Simulation summary

Within r2SCAN, an O atom (bonded to 4 Zn; 3.20 Å from the defect) at an O vacancy holding one H (charge +1; as H on metal; the missing O was bonded to 4 Zn; nearest metals Zn at 1.8 Å, Zn at 1.9 Å, Zn at 2.6 Å, Zn at 2.7 Å and Zn at 3.1 Å) in a-Ga-Zn-O (cation ratio Ga:Zn = 1:5) (remark: such values missed their lab check; a learned potential made the glass) is found to have a C_Q (e²qQ/h) of ¹⁷O of 2.55 MHz and an asymmetry parameter η of the electric field gradient tensor of 0.49.
Within HSE06 on r2SCAN geometries, an O atom (bonded to 2 Ga and 2 Zn; 3.19 Å from the defect) at interstitial H (charge +1; as a hydroxyl; nearest metals Zn at 2.4 Å, Zn at 2.5 Å, Zn at 2.6 Å, Zn at 3.2 Å and Zn at 3.2 Å) in a-Ga-Zn-O (cation ratio Ga:Zn = 1:2) (remark: such values missed their lab check; a learned potential made the glass) is found to have a C_Q (e²qQ/h) of ¹⁷O of 3.91 MHz.
Within r2SCAN, an O atom (bonded to 3 In; 3.98 Å from the defect) at an O vacancy (charge 0; the missing O was bonded to 2 In and 2 Zn; nearest metals Zn at 1.5 Å, In at 1.9 Å, In at 2.3 Å, Zn at 2.3 Å and Zn at 3.5 Å) in amorphous In-Ga-Zn oxide (In:Ga:Zn = 3:1:1) (remark: such values missed their lab check; a learned potential made the glass; it may ionize in a larger cell) is found to have a C_Q (e²qQ/h) of ¹⁷O of 5.52 MHz and an asymmetry parameter η of the electric field gradient tensor of 0.39.
Within r2SCAN, an O atom (bonded to 1 In and 3 Zn at 1.92 to 2.12 Å) in amorphous In-Ga-Zn oxide (In:Ga:Zn = 4:1:1) (defect-free, quenched sample 7) (remark: such values missed their lab check; a learned potential made the glass) is found to have a C_Q (e²qQ/h) of ¹⁷O of 3.47 MHz and an asymmetry parameter η of the electric field gradient tensor of 0.66.
Within r2SCAN, an O atom (bonded to 2 In and 1 Ga; 2.83 Å from the defect) at an O vacancy holding one H (charge -1; as H on metal; the missing O was bonded to 1 In and 2 Ga; nearest metals Ga at 1.7 Å, In at 2.0 Å, Ga at 3.0 Å, Ga at 3.5 Å and Ga at 3.5 Å) in a-In-Ga-O (cation ratio In:Ga = 1:1) (remark: such values missed their lab check; a learned potential made the glass; it may ionize in a larger cell; metals trap two of the electrons, and in HSE06 such forms are almost never as stable as charge +1; includes a lasting rearrangement of the glass) is found to have a C_Q (e²qQ/h) of ¹⁷O of 5.82 MHz and an asymmetry parameter η of the electric field gradient tensor of 0.32.
Within LAK on r2SCAN geometries, an O atom (bonded to 2 Ga and 1 Zn; 3.04 Å from the defect) (the lower in coupling of 2 such) at an O vacancy with one H 2.9 Å away (charge -1; as H on metal; the missing O was bonded to 3 Ga; the metals nearest to the vacant site are Ga at 1.5 Å, Ga at 1.6 Å, Ga at 2.1 Å, Ga at 3.1 Å and Ga at 3.5 Å) in a-Ga-Zn-O (cation ratio Ga:Zn = 5:1) (remark: such values missed their lab check; a learned potential made the glass; metals trap two of the electrons) is found to have a C_Q (e²qQ/h) of ¹⁷O of 5.21 MHz.
Within r2SCAN, an O atom (bonded to 2 Ga and 1 Zn; 3.76 Å from the defect) at interstitial H (charge +1; as a hydroxyl; nearest metals Ga at 2.6 Å, In at 2.7 Å, In at 2.7 Å, Ga at 3.0 Å and Zn at 3.4 Å) in amorphous InGaZnO4 (remark: such values missed their lab check; a learned potential made the glass; includes a lasting rearrangement of the glass) is found to have a C_Q (e²qQ/h) of ¹⁷O of 4.49 MHz and an asymmetry parameter η of the electric field gradient tensor of 0.59.
Within HSE06 on r2SCAN geometries, an O atom (bonded to 1 Ga and 2 Zn; 3.47 Å from the defect) at interstitial H (charge -1; as H on metal; nearest metals Ga at 1.6 Å, Ga at 3.3 Å, Ga at 3.4 Å, Ga at 3.5 Å and Ga at 3.5 Å) in a-Ga-Zn-O (cation ratio Ga:Zn = 2:1) (remark: such values missed their lab check; a learned potential made the glass; usually not the lowest form at this charge) is found to have a C_Q (e²qQ/h) of ¹⁷O of 5.47 MHz.
Within r2SCAN, an O atom (bonded to 1 In and 2 Ga; 2.31 Å from the defect) at an O vacancy (charge +2; the missing O was bonded to 1 In and 2 Ga; nearest metals Ga at 1.7 Å, Ga at 2.3 Å, In at 2.5 Å, Ga at 3.0 Å and Ga at 3.2 Å) in a-In-Ga-O (cation ratio In:Ga = 1:5) (remark: such values missed their lab check; a learned potential made the glass) is found to have a C_Q (e²qQ/h) of ¹⁷O of 5.14 MHz and an asymmetry parameter η of the electric field gradient tensor of 0.39.
Within LAK on r2SCAN geometries, an O atom (bonded to 2 In and 1 Ga; 2.81 Å from the defect) at an O vacancy holding two H (charge +2; as one H on metal and a hydroxyl; the missing O was bonded to 1 In, 2 Ga and 1 Zn; nearest metals Ga at 1.8 Å, Ga at 2.3 Å, In at 2.4 Å, Zn at 2.8 Å and Ga at 3.4 Å) in amorphous phase of In-Ga-Zn-O with 2:3:1 cation stoichiometry (remark: such values missed their lab check; a learned potential made the glass) is found to have a C_Q (e²qQ/h) of ¹⁷O of 3.39 MHz.
An O atom (bonded to 3 Ga; 3.01 Å from the defect) at an O vacancy holding two H (charge +2; as one H on metal and a hydroxyl; the missing O was bonded to 1 In and 2 Ga; nearest metals Ga at 1.9 Å, In at 2.2 Å, Ga at 2.5 Å, Ga at 2.8 Å and Ga at 3.6 Å) in amorphous In-Ga oxide (In:Ga = 1:2) was studied in LAK on r2SCAN geometries (remark: such values missed their lab check; a learned potential made the glass), where its C_Q (e²qQ/h) of ¹⁷O equals 5.56 MHz.
Within HSE06 on r2SCAN geometries, an O atom (bonded to 1 In and 3 Zn at 1.92 to 2.15 Å) in amorphous In-Zn oxide (In:Zn = 1:3) (defect-free, quenched sample 6) (remark: such values missed their lab check; a learned potential made the glass) is found to have a C_Q (e²qQ/h) of ¹⁷O of 0.69 MHz.
An O atom (bonded to 3 In and 1 Ga; 2.61 Å from the defect) at an O vacancy with one H 3.6 Å away (charge -1; as H on metal; the missing O was bonded to 3 In and 1 Ga; the metals nearest to the vacant site are Ga at 1.3 Å, In at 1.7 Å, In at 2.6 Å, In at 2.6 Å and In at 3.7 Å) in a-In-Ga-O (cation ratio In:Ga = 3:1) was studied in LAK on r2SCAN geometries (remark: such values missed their lab check; a learned potential made the glass; metals trap two of the electrons, and in HSE06 such forms are almost never as stable as charge +1), where its C_Q (e²qQ/h) of ¹⁷O equals 2.53 MHz.
An O atom (bonded to 1 In, 1 Ga and 1 Zn at 1.82 to 2.12 Å) in amorphous In-Ga-Zn oxide (In:Ga:Zn = 2:1:2) (defect-free, quenched sample 7) was studied in HSE06 on r2SCAN geometries (remark: such values missed their lab check; a learned potential made the glass), where its C_Q (e²qQ/h) of ¹⁷O equals 5.54 MHz.
An O atom (bonded to 2 Ga and 1 Zn at 1.83 to 2.04 Å) in amorphous Ga-Zn oxide (Ga:Zn = 1:1) (defect-free, quenched sample 7) was studied in HSE06 on r2SCAN geometries (remark: such values missed their lab check; a learned potential made the glass), where its C_Q (e²qQ/h) of ¹⁷O equals 4.60 MHz.
An O atom (bonded to 2 Ga and 1 Zn; 3.06 Å from the defect) at interstitial H (charge -1; as H on metal; nearest metals Zn at 1.7 Å, Zn at 1.9 Å, Zn at 2.0 Å, Zn at 3.1 Å and Zn at 3.4 Å) in amorphous phase of In-Ga-Zn-O with 1:3:6 cation stoichiometry was studied in LAK on r2SCAN geometries (remark: such values missed their lab check; a learned potential made the glass; usually not the lowest form at this charge; includes a lasting rearrangement of the glass), where its C_Q (e²qQ/h) of ¹⁷O equals 4.36 MHz.